{"compound": "diffusion of the pair of substitutional Ru and a vacancy on Ni sites along the (110) twin boundary in MnP-type NiSi", "method": "DFT (PBEsol)", "remark": "not checked against measurements", "segregation energy from the same defect in bulk NiSi (negative if bound) [eV]": -0.52}